Within r²SCAN+rVV10, the reaction In-O + HBr → In-Br + H-O of one molecule with one In-O bond in amorphous InGaZnO4 (at one 2.19 Å bond picked for a low transition state, with the attacked In bonded to 6 O, and the leaving O to 1 Zn and 3 In at angles of 93°, 98° and 128° to the bond, in the product) (remark: a learned potential made the glass; other bonds change too; the molecule falls apart with no barrier; the attacked bond doesn't fully break) is found to have an In(attacked)–O(leaving) distance of 2.54 angstrom, an In–Br_mol distance at the attacked In of 2.93 angstrom, an interatomic distance between the reacting molecule's Br and the migrating H of 2.74 angstrom and a distance between the leaving O and the transferred H of 0.98 angstrom.

An O atom (neighbours Zn at 1.86 Å (which has 2 O), Zn at 1.90 Å (4 O), Zn at 2.05 Å (4 O), Zn at 2.10 Å (4 O); 2.67 Å from the defect) at an O vacancy (charge 0; the missing O was bonded to 1 Ga and 3 Zn; nearest metals Zn at 1.4 Å, Ga at 1.7 Å, Zn at 2.5 Å, Zn at 2.7 Å and Zn at 2.8 Å) in a-GaZnO (Ga:Zn = 1:2) was studied in r²SCAN with a full core hole (remark: such values missed their lab check; a learned potential made the glass), where its O K-edge XAS onset shift vs. the same atom in the defect-free structure equals -0.09 eV and its O K-edge absorption centroid shift relative to the same atom without the defect equals -0.15 eV.

outward diffusive transport of C at the mixed Si–Ti termination of Ti$_{5}$Si$_{3}$(0001) (2.1 × 10¹⁴ C atoms/cm², migration from the most favorable site 2.15–4.3 Å deep to the most favorable one no deeper than 2.15 Å) was studied in rev-vdW-DF2 + harmonic transition-state theory (remark: not checked against measurements), where its log₁₀(k/s⁻¹) at 200 °C equals -23.0, its log₁₀(k/s⁻¹) at 300 °C equals -16.7 and its log₁₀(k/s⁻¹) at 400 °C equals -12.2.

A defect pair of Ca incorporated on the Ga sublattice and the H interstitial in gallium mononitride (GaN) (charge 0, atom: N with 3 Ga at 1.89 to 1.90 Å and 1 Ca at 2.22 Å, 2.2 Å from the defect) was studied in r²SCAN ΔSCF (remark: such values missed their lab check), where its ΔBE(N 1s) vs. defect-free bulk equals -0.88 eV, its initial-state component of the nitrogen 1s XPS chemical shift, referenced to the defect-free host equals -0.99 eV and its ΔE$_{B}$(N 1s) due to final-state effects (vs. the pristine host) equals 0.11 eV.

Within transition-state theory with Eckart tunneling on PW6B95-D3(BJ)//ωB97X-D3(BJ), the gas-phase protolysis SiHF2N(CH3)2 + HF → SiF3N(CH3)2 + H2 (remark: the same calculation in ωB97M-V missed its lab check on rates) is found to have a log₁₀ of the second-order rate constant (cm³ molecule⁻¹ s⁻¹) in the infinite-pressure limit at 100 °C of -28.1, a log₁₀ of the second-order rate constant (cm³ molecule⁻¹ s⁻¹) in the infinite-pressure limit at 200 °C of -25.1, a log₁₀ of the second-order rate constant (cm³ molecule⁻¹ s⁻¹) in the infinite-pressure limit at 300 °C of -23.1 and a log₁₀ of the second-order rate constant (cm³ molecule⁻¹ s⁻¹) in the infinite-pressure limit at 400 °C of -21.6.

Within HISS + transition-state theory with r²SCAN prefactors, V_O defect in amorphous In-W oxide, In/W = 5/1 (mean across sites) (remark: a learned potential made the glass; not checked against measurements) is found to have a log10 k$_{hop}$(100 °C) in s⁻¹, minimum-E$_{m}$ vacancy jump, vacancy charge +2 of 3.5, a log10 k$_{hop}$(250 °C) in s⁻¹, minimum-E$_{m}$ vacancy jump, vacancy charge +2 of 6.1 and a log10 k$_{hop}$(400 °C) in s⁻¹, minimum-E$_{m}$ vacancy jump, vacancy charge +2 of 7.6.

Within r²SCAN ΔSCF, a defect pair of Hf incorporated on the Zr sublattice and Mg incorporated on the Zr sublattice in monoclinic zirconium(IV) oxide (charge -2, atom: O with 2 Zr at 2.10 to 2.23 Å, 1 Hf at 2.17 Å and 1 Mg at 2.26 Å, 2.2 Å from the defect) (remark: such values missed their lab check) is found to have an O 1s core-level shift relative to the same site in the perfect crystal of -0.73 eV, a ΔE$_{B}$(O 1s) relative to the perfect-crystal O site average of -0.50 eV, an O 1s BE shift due to initial-state effects, relative to the same lattice site in the pristine bulk of -0.80 eV and a final-state contribution to the O 1s core-level shift relative to the same site in the perfect crystal of 0.07 eV.

Within r²SCAN ΔSCF, an O atom (neighbours Ga at 1.83 Å (which has 4 O), In at 2.09 Å (6 O), In at 2.27 Å (6 O); 2.55 Å from the defect) at an O vacancy with one H 2.1 Å away (charge -1; as H on metal; the missing O was bonded to 1 In and 3 Zn; the metals nearest to the vacant site are Zn at 1.6 Å, Zn at 1.9 Å, In at 2.0 Å, Zn at 2.7 Å and Zn at 3.3 Å) in amorphous In-Ga-Zn-O (In:Ga:Zn = 3:1:1) (remark: not checked against measurements; a learned potential made the glass; it may ionize in a larger cell; metals trap two of the electrons, and in HSE06 such forms are almost never as stable as charge +1; without the cell's charged background, about 0.2 eV higher per unit of positive charge) is found to have an O 1s core-level shift (CLS) from the mean O binding energy in the pristine film of -0.30 eV.

the reaction Si2Cl6* → SiCl2SiCl3* + Cl* on Ni-terminated δ-Ni2Si(100) (axes b < a < c) precovered with 3.8 Cl per nm² (1.05 nm² of surface per periodic cell) was studied in harmonic transition-state theory on rev-vdW-DF2 (remark: this method missed its lab check on clean surfaces' barriers; the layer rearranges into a higher form than its reference, and a lower one may exist; DFT didn't follow the whole path; may be too fast, as any rise to the separated fragments isn't counted), where its log10 of the forward rate constant in s⁻¹ at 200 °C equals 6.2, its log10 of the forward rate constant in s⁻¹ at 300 °C equals 7.3 and its log10 of the forward rate constant in s⁻¹ at 400 °C equals 8.0.

Within ωB97X-D3(BJ), the transition state of the gas-phase ligand metathesis of NbI$_{5}$ with BCl$_{3}$ yielding NbClI$_{4}$ and BCl$_{2}$I (step 2 of the 2-step singlet mechanism) is found to have a modulus of the imaginary frequency ω‡ of 185 1/cm and a sum of Hirshfeld charges on the atoms of the first reactant of 0.16 e.

Within DFT-r2SCAN, a perfect crystal of fluorite NiSi2 (pulled normal to (111) at 0 K with the lateral lattice held and no shear, in its smallest cell, which allows no slip, tension positive) is found to have a normal stress at 48% strain of 28.1 GPa.

Within DFT-r2SCAN, an O atom (bonded to 4 Zn; 3.88 Å from the defect) at an O vacancy (charge +2; the missing O was bonded to 1 Ga and 3 Zn; nearest metals Zn at 2.2 Å, Ga at 2.3 Å, Zn at 2.5 Å, Zn at 2.6 Å and Ga at 3.1 Å) in amorphous In-Ga-Zn-O (In:Ga:Zn = 1:3:6) (remark: not checked against measurements; a learned potential made the glass; includes a lasting rearrangement of the glass; without the cell's charged background, about 0.2 eV higher per unit of positive charge; with the core hole its sign may differ) is found to have an initial-state O 1s binding energy relative to the average for oxygen in the defect-free film of 0.19 eV and a ΔE$_{B}$(O 1s, initial state) with respect to the same site in the defect-free cell of -0.08 eV.

Within HSE06 on r²SCAN geometries, an O atom (bonded to 3 Ga; to 2 Ga without the defect; 3.37 Å from the defect) at an O vacancy (charge +2; the missing O was bonded to 3 Ga; nearest metals Ga at 1.6 Å, Ga at 2.0 Å, Ga at 2.1 Å, In at 2.9 Å and Ga at 3.6 Å) in a-InGaO (In:Ga = 1:5) (remark: such values missed their lab check; a learned potential made the glass) is found to have an electric quadrupole coupling constant C_Q of the O-17 nucleus of 5.00 MHz.

Within rev-vdW-DF2, the Mn_2 cluster on the clean wurtzite ZnO(10-10) surface (best structure from the search, no reaction with the substrate) (remark: the same calculation in r2SCAN+rVV10 missed its lab check) is found to have an E$_{b}$ = (E$_{slab}$ + n E$_{atom}$ − E$_{cluster}$/slab)/n of 2.57 eV.

Sn migration by the vacancy mechanism in NbC (Fm-3m) (on C's site, paired with a vacancy of C) was studied in RPBE on r²SCAN geometries (remark: the same calculation in r2SCAN missed its lab check; the ideal crystal is unstable in this method), where its activation energy for diffusion with a frozen-in vacancy concentration equals 2.63 eV.

Within r²SCAN-D4/SMD//B3LYP-D4, the oxidation of the Si-Ge bond in the SiGe cluster model Si(OH)F$_{2}$-GeH$_{3}$ by aqueous peracetic acid (extra explicit H2O: 3, etchant: 1 mol/L, reaction type: multistep oxidation) (remark: this method missed its lab check) is found to have a Gibbs free energy of association of the separated reactants into the reactant complex at 25 °C of 13.8 kJ/mol, a G(TS1) − G(separated reactants) for Si–O bond formation with H transfer at 25 °C of 36.6 kJ/mol, a free energy of the adduct intermediate relative to the isolated reactants at 25 °C of 14.8 kJ/mol, a TS2 free energy at 25 °C referenced to infinitely separated reactants (Ge-O bond making, Si-Ge and O-O bond breaking) of 10.6 kJ/mol and a G(product complex) − G(separated reactants) at 25 °C of -453.7 kJ/mol.